First-principles data

PBEsol run on Co4 Ga1 Ge3 [R3, rhombohedral] finished: calculated E_g = 0.00 eV